Calculated properties

Q: What does rev-vdW-DF2 give for the transition state for diffusion of P into the Al-terminated γ-TiAl(110) surface (indices of the four-atom cell, 1.5 P atoms/nm², between its most stable site up to 2.15 Å deep and that 2.15 to 5 Å deep) (remark: a whole plane shifted sideways, so it may depend on the slab's size)?
A: The lower transverse-mode frequency of phosphorus in the rigid-lattice approximation is 267 1/cm and the higher of the two P vibrational frequencies perpendicular to the path (host atoms fixed) is 526 1/cm.

Q: What does rev-vdW-DF2 give for P adsorbed on Al-terminated Al3Ta(110) (1.4 P atoms/nm², most stable site)?
A: The ν_min(P) (lowest of 3 modes, fixed host) is 159 1/cm, the middle of the three vibrational frequencies of P (host atoms fixed) is 264 1/cm and the highest of the three vibrational frequencies of P (host atoms fixed) is 325 1/cm.